Simulation summary

amorphous InGaZnO4 (cooled at 3 K/ps), O atom (neighbours Ga at 1.83 Å (which has 4 O), Zn at 1.88 Å (4 O), Zn at 2.02 Å (4 O)), defect-free, quenched sample 7, 1 eV broadening, energy scale calibrated to ZnO's measured peak by r²SCAN with half a core hole (remark: such values missed their lab check; a learned potential made the glass) -> O K-edge XANES onset energy at σ = 0.25 Mb 532.09 eV, centre of gravity of the oxygen K-edge X-ray absorption spectrum over 528–548 eV 538.98 eV, 1st peak energy in O K-XANES (of 3 peaks) 534.4 eV, position of the 2nd of 3 oxygen K-edge absorption peaks 536.1 eV, energy of the 3rd of 3 peaks in the O K-edge XAS spectrum 542.0 eV
amorphous In-Ga-Zn oxide (In:Ga:Zn = 1:4:1), O atom (neighbours Ga at 1.91 Å (which has 5 O), Zn at 2.03 Å (5 O), Zn at 2.06 Å (4 O), In at 2.11 Å (6 O)), defect-free, quenched sample 7, 1 eV broadening, energy scale calibrated to ZnO's measured peak by LAK with a full core hole on r²SCAN geometries (remark: such values missed their lab check; a learned potential made the glass) -> O K-edge XANES onset energy at σ = 0.25 Mb 532.32 eV, centre of gravity of the oxygen K-edge X-ray absorption spectrum over 528–548 eV 538.68 eV, O K-edge NEXAFS peak energy (sole peak) 537.0 eV
amorphous gallium zinc oxide with an atomic Ga:Zn ratio of 2:1, O atom (of a hydroxyl; neighbours Ga at 1.86 Å (which has 4 O), Zn at 1.93 Å (4 O); H at 1.001 Å; 1.0 Å from the defect) at interstitial H (charge +1; as a hydroxyl; nearest metals Zn at 2.3 Å, Ga at 2.4 Å, Zn at 2.6 Å, Zn at 2.8 Å and Ga at 3.1 Å), broadened by 1 eV, energy scale aligned to the experimental peak of ZnO by LAK with a full core hole on r²SCAN geometries (remark: such values missed their lab check; a learned potential made the glass) -> O K-edge XANES onset energy at σ = 0.25 Mb 533.95 eV, centre of gravity of the oxygen K-edge X-ray absorption spectrum over 528–548 eV 539.86 eV, 1st peak energy in O K-XANES (of 2 peaks) 540.0 eV, position of the 2nd of 2 oxygen K-edge absorption peaks 546.5 eV